Q: What does harmonic transition-state theory on rev-vdW-DF2 give for the elementary step *SiHCl3 → *SiCl3 + *H over Sc/Si-terminated ScSi(010) (lattice parameters ordered c < a < b) (remark: this method missed its lab check on barriers; the path may rise further; it probably has a faster way to split; only an estimate, as no saddle converged; a reactant or product has no intact minimum; further bonds break past the saddle)?
A: The log10 of the backward rate constant in s⁻¹ (300 °C, per site at unit coverages) is 13.1.

Task: estimate the harmonic transition-state theory on rev-vdW-DF2 result for the reaction Ru(chd)(CO)2* → Ru(chd)(CO)* + CO* on Ru(0001) (chd: 1,3-cyclohexadiene) (remark: this method missed its lab check on barriers; an adsorbate's ring lies on the surface, and has nearly left its metal).
Answer: log10 of the backward rate constant in s⁻¹ (300 °C, per site at unit coverages) 8.2

Q: What does harmonic transition-state theory on optB88-vdW//rev-vdW-DF2 give for the elementary step Mo(CH2CHCH2)(CO)2* + * → Mo(CH2CHCH2)(CO)* + CO* on Mo(111) (remark: the same calculation in rev-vdW-DF2 missed its lab check on barriers; a lower minimum than the products' lies just after the saddle)?
A: The log10 of the backward rate constant in s⁻¹ (300 °C, per site at unit coverages) is 12.1.

Task: estimate the harmonic transition-state theory on rev-vdW-DF2 result for the reaction AlH2(hfac)* → AlH2* + hfac* on Al/Cu-terminated θ-CuAl2(101) (hfac: hexafluoroacetylacetonate) (remark: this method missed its lab check on barriers; the surface itself rearranges; the saddle has no imaginary mode on a rigid slab; the barrier may be too low, as DFT didn't follow the whole path; DFT didn't follow the whole path).
Answer: log10 of the backward rate constant in s⁻¹ (300 °C, per site at unit coverages) 6.8

Task: estimate the harmonic transition-state theory on r2SCAN+rVV10//rev-vdW-DF2 result for the reaction Si3H8* → SiH3SiH2* + SiH3* on Si-terminated tetragonal MoSi2(112) precovered with 3.6 (Cp) per nm² (slab cell with a surface area of 1.65 nm²) (remark: the same calculation in rev-vdW-DF2 missed its lab check on clean surfaces' barriers; the layer rearranges into a higher form than its reference, and a lower one may exist; the barrier may be too high, as the path starts above the reactants' lowest state; the search may have missed a lower arrangement of the layer).
Answer: log10 of the backward rate constant in s⁻¹ (300 °C, per site at unit coverages) -1.9

Task: estimate the harmonic transition-state theory on RPBE//rev-vdW-DF2 result for Al(CH3)3* → Al(CH3)2* + CH3* over CoAl(110) terminated by Al and Co, PF3 precoverage 3.3 nm⁻² (slab cell with a surface area of 0.91 nm²) (remark: an adsorbed state may be short-lived; no saddle, as the path falls straight to the products; DFT didn't follow the whole path).
Answer: log10 of the backward rate constant in s⁻¹ (300 °C, per site at unit coverages) -0.5

Q: What does harmonic transition-state theory on RPBE//rev-vdW-DF2 give for the surface step Ir(cyclo[CCH2CH2CHCHCH2CH2CH])* → Ir* + cyclo[CCH2CH2CHCHCH2CH2CH]* on N-precovered Ir(111) (3.9 N nm⁻²) (slab cell with a surface area of 1.03 nm²) (remark: the layer rearranges into a higher form than its reference, and a lower one may exist; a lower path may have been missed; DFT didn't follow the whole path; the saddle is mainly another motion than the bond's breaking)?
A: The log10 of the backward rate constant in s⁻¹ (300 °C, per site at unit coverages) is 0.3.

Q: What does harmonic transition-state theory on r2SCAN+rVV10//rev-vdW-DF2 give for the reaction Ta((CH3)3CN)(N(CH3)2)* → Ta(N(CH3)2)* + (CH3)3CN* on Al-terminated Al3Ta(110) precovered with 17.2 Al per nm² (slab cell with a surface area of 1.4 nm²) (remark: the same calculation in rev-vdW-DF2 missed its lab check on clean surfaces' barriers; the surface itself rearranges; an adsorbed state may be short-lived; the barrier may be too high, as the path starts above the reactants' lowest state; the saddle has no imaginary mode on a rigid slab; a lower path, on which other bonds change too, may exist)?
A: The log10 of the backward rate constant in s⁻¹ (300 °C, per site at unit coverages) is 2.1.

Task: estimate the harmonic transition-state theory on r2SCAN+rVV10//rev-vdW-DF2 result for the reaction HCN* → CH* + N* on Si-terminated TaSi2(10-12) precovered with 7.9 Si per nm² (1.53 nm² cell) (remark: the same calculation in rev-vdW-DF2 missed its lab check on clean surfaces' barriers; the surface itself rearranges).
Answer: log10 of the backward rate constant in s⁻¹ (300 °C, per site at unit coverages) -5.1

Task: estimate the harmonic transition-state theory on rev-vdW-DF2 result for dissociation of adsorbed SiH4 into SiH3* and H* on the Co/Si-terminated (100) surface of CoSi at an EtCp precoverage of 1.9 nm⁻² (slab cell with a surface area of 1.56 nm²) (remark: this method missed its lab check on clean surfaces' barriers; the saddle has no imaginary mode on a rigid slab; the saddle is mainly another motion than the bond's breaking).
Answer: log10 of the backward rate constant in s⁻¹ (300 °C, per site at unit coverages) 9.0 and log10 of the reaction probability per collision from the gas (300 °C, if the layer doesn't block it) 0.0

Task: estimate the harmonic transition-state theory on r2SCAN+rVV10//rev-vdW-DF2 result for the reaction AlH(CH3)2* → AlH(CH3)* + CH3* on Al/Ir-terminated IrAl(110) precovered with 3.9 Al per nm² (1.02 nm² cell) (remark: the same calculation in rev-vdW-DF2 missed its lab check on clean surfaces' barriers; an adsorbed state may be short-lived; the saddle is mainly another motion than the bond's breaking).
Answer: log10 of the backward rate constant in s⁻¹ (300 °C, per site at unit coverages) -4.4

Task: estimate the harmonic transition-state theory on r2SCAN+rVV10//rev-vdW-DF2 result for decomposition of surface-bound Rh(cyclo-CCHCHCHCH)(CO)2 to adsorbed Rh(CO)2 and adsorbed cyclo-CCHCHCHCH on rhodium (100) (remark: the same calculation in rev-vdW-DF2 missed its lab check on barriers).
Answer: log10 of the backward rate constant in s⁻¹ (300 °C, per site at unit coverages) 11.6

Q: What does harmonic transition-state theory on rev-vdW-DF2 give for the reaction SiH2I2* → SiHI2* + H* on Ni-terminated δ-Ni2Si(100) (axes b < a < c) precovered with 22.9 Ni per nm² (1.05 nm² cell) (remark: this method missed its lab check on clean surfaces' barriers; an adsorbed state may be short-lived; the saddle is mainly another motion than the bond's breaking; further bonds break past the saddle)?
A: The log10 of the backward rate constant in s⁻¹ (300 °C, per site at unit coverages) is -2.7.

Task: estimate the harmonic transition-state theory on rev-vdW-DF2 result for dmap release from adsorbed SiI3OCH(CH2N(CH3)2)(CH3) to give adsorbed dmap and adsorbed SiI3 on Ni/Si-terminated NiSi(010) (axes b < a < c) (dmap: 1-dimethylamino-2-propoxide) (remark: this method missed its lab check on barriers; an adsorbate has partly split; the path may rise further; it probably has a faster way to split; only an estimate, as no saddle converged).
Answer: log10 of the backward rate constant in s⁻¹ (300 °C, per site at unit coverages) -3.2

Task: estimate the harmonic transition-state theory on RPBE//rev-vdW-DF2 result for CO2(a) → CO(a) + O(a) on Ti5Si3(0001)-Si/Ti (remark: the program warned about an electronic state; an adsorbed atom has sunk below the surface; the saddle is mainly another motion than the bond's breaking).
Answer: log10 of the backward rate constant in s⁻¹ (300 °C, per site at unit coverages) -13.7

Task: estimate the harmonic transition-state theory on rev-vdW-DF2 result for Ni–ligand bond scission in Ni(CH3N(CH2)CH2CH2N(CH3)CH3)* forming Ni* and CH3N(CH2)CH2CH2N(CH3)CH3* on Ni2Al3(10-11) with Al termination (remark: this method missed its lab check on barriers; the surface itself rearranges; a lower minimum than the products' lies just after the saddle).
Answer: log10 of the backward rate constant in s⁻¹ (300 °C, per site at unit coverages) 3.7

Task: estimate the harmonic transition-state theory on optB88-vdW//rev-vdW-DF2 result for the reaction SiHI2* → SiI2* + H* on Ru/Si-terminated CsCl-type RuSi(110) precovered with 14.4 F per nm² (0.97 nm² cell) (remark: the same calculation in rev-vdW-DF2 missed its lab check on clean surfaces' barriers; the surface itself rearranges; the layer rearranges into a lower form than its reference; an adsorbed state may be short-lived; the layer has a lower arrangement that the search missed; the search may have missed a lower arrangement of the layer; may include a further rebuilding of the surface; the layer is metastable; only an estimate, as no saddle converged; may be too fast, as any rise to the separated fragments isn't counted).
Answer: log10 of the backward rate constant in s⁻¹ (300 °C, per site at unit coverages) 3.3

Task: estimate the harmonic transition-state theory on rev-vdW-DF2 result for the reaction Cu(P(CH3)3)(Cp)* → Cu(cyclo[CCHCHCHCH])(P(CH3)3)* + H* on Cu(111) (remark: this method missed its lab check on barriers; an adsorbate's ring lies on the surface, and has nearly left its metal).
Answer: log10 of the backward rate constant in s⁻¹ (300 °C, per site at unit coverages) 2.7

Q: What does harmonic transition-state theory on RPBE//rev-vdW-DF2 give for the W(110) surface reaction step WF6(s) + AlH2(s) → WF5(s) + AlH2F(s), with (s) denoting an adsorbed surface species (remark: the path may rise further; only an estimate, as no saddle converged)?
A: The log10 of the backward rate constant in s⁻¹ (300 °C, per site at unit coverages) is -13.8.

Q: What does harmonic transition-state theory on RPBE//rev-vdW-DF2 give for the reaction SiClF3* → SiF3* + Cl* on Co/Si-terminated CoSi2(110)?
A: The log10 of the backward rate constant in s⁻¹ (300 °C, per site at unit coverages) is 1.1 and the log10 of the reaction probability per collision from the gas (300 °C) is -12.8.

Task: estimate the harmonic transition-state theory on optB88-vdW//rev-vdW-DF2 result for the reaction Ta(cyclo[CCHCHCHCH])(Cp)* → Ta(Cp)* + cyclo[CCHCHCHCH]* on N-terminated ε-TaN(10-11) (remark: the same calculation in rev-vdW-DF2 missed its lab check on barriers; a much lower path may exist).
Answer: log10 of the backward rate constant in s⁻¹ (300 °C, per site at unit coverages) 1.9

Q: What does harmonic transition-state theory on r2SCAN+rVV10//rev-vdW-DF2 give for HI dissociation (HI* → H* + I*) on Al/Rh-terminated RhAl(110) carrying 4.9 preadsorbed I per square nanometre (slab cell with a surface area of 1.01 nm²) (remark: the same calculation in rev-vdW-DF2 missed its lab check on clean surfaces' barriers; a lower path, on which other bonds change too, may exist)?
A: The log10 of the backward rate constant in s⁻¹ (300 °C, per site at unit coverages) is -0.3 and the log10 of the reaction probability per collision from the gas (300 °C, if the layer doesn't block it) is -2.4.

Task: estimate the harmonic transition-state theory on RPBE//rev-vdW-DF2 result for the reaction Ti(N(CH3)2)3(NH2)(Cp)* → Ti(N(CH3)2)3(Cp)* + NH2* on N/Ti-terminated TiN(100).
Answer: log10 of the backward rate constant in s⁻¹ (300 °C, per site at unit coverages) 12.8

Task: estimate the harmonic transition-state theory on optB88-vdW//rev-vdW-DF2 result for loss of NH3 from Mo(N(CH3)2)4(NH3)* to give Mo(N(CH3)2)4* + NH3* on Mo/N-terminated β-Mo2N(001) (remark: the same calculation in rev-vdW-DF2 missed its lab check on barriers; the program warned about an electronic state; the barrier may be far too high, as the path may not begin at the reactant's lowest pose; no saddle, as the path falls straight to the products; further bonds break past the saddle).
Answer: log10 of the backward rate constant in s⁻¹ (300 °C, per site at unit coverages) 0.9

Q: What does harmonic transition-state theory on RPBE//rev-vdW-DF2 give for Si3H8(ads) → SiH3SiH2(ads) + SiH3(ads) on the Si-terminated (110) surface of Mo3Si at a PF3 precoverage of 3.7 nm⁻² (slab cell with a surface area of 1.35 nm²) (remark: the layer rearranges into a higher form than its reference, and a lower one may exist)?
A: The log10 of the backward rate constant in s⁻¹ (300 °C, per site at unit coverages) is -3.1 and the log10 of the reaction probability per collision from the gas (300 °C, if the layer doesn't block it) is -22.6.

Q: What does harmonic transition-state theory on r2SCAN+rVV10//rev-vdW-DF2 give for the reaction Hf(cyclo[CCHCHCHCH])(Cp)* → Hf(cyclo[CCHCHCHCH])* + (Cp)* on Hf/N-terminated HfN(100) (remark: the same calculation in rev-vdW-DF2 missed its lab check on barriers; a lower minimum than the products' lies just after the saddle; DFT didn't follow the whole path)?
A: The log10 of the backward rate constant in s⁻¹ (300 °C, per site at unit coverages) is 7.7.

Q: What does harmonic transition-state theory on rev-vdW-DF2 give for the reaction NH3* + F* → NH2* + HF* on Pt(111) (remark: this method missed its lab check on barriers)?
A: The log10 of the backward rate constant in s⁻¹ (300 °C, per site at unit coverages) is 7.7.

Task: estimate the harmonic transition-state theory on r2SCAN+rVV10//rev-vdW-DF2 result for the reaction AlH(Cp)* → AlH* + (Cp)* on Al/Ru-terminated RuAl(110) (remark: the same calculation in rev-vdW-DF2 missed its lab check on barriers; the slab's lower magnetic state isn't used).
Answer: log10 of the backward rate constant in s⁻¹ (300 °C, per site at unit coverages) 7.8

Task: estimate the harmonic transition-state theory on RPBE//rev-vdW-DF2 result for the elementary step AlH(CH3)2* + NiCl2* → AlH(CH3)2Cl* + NiCl* on Al-terminated NiAl(100) (remark: a bond is so stretched that an adsorbate may be little more than its pieces).
Answer: log10 of the backward rate constant in s⁻¹ (300 °C, per site at unit coverages) 9.2

Task: estimate the harmonic transition-state theory on RPBE//rev-vdW-DF2 result for the reaction SiH2Cl2* → SiH2Cl* + Cl* on Si-terminated PtSi(011) (axes b < a < c) precovered with 3.8 CH3 per nm² (slab cell with a surface area of 1.58 nm²).
Answer: log10 of the backward rate constant in s⁻¹ (300 °C, per site at unit coverages) -4.8 and log10 of the reaction probability per collision from the gas (300 °C, if the layer doesn't block it) -12.5

Q: What does harmonic transition-state theory on rev-vdW-DF2 give for the dissociation of adsorbed cyclo[C(CH3)(SiI3)CHCHCHCH] into adsorbed cyclo[C(CH3)(SiI2)CHCHCHCH] and adsorbed I on the Si-terminated (210) surface of HfSi (cell axes ordered b < c < a) (remark: this method missed its lab check on barriers; the barrier may be too low, as DFT didn't follow the whole path; it probably has a faster way to split)?
A: The log10 of the backward rate constant in s⁻¹ (300 °C, per site at unit coverages) is -2.1 and the log10 of the reaction probability per collision from the gas (300 °C) is 0.0.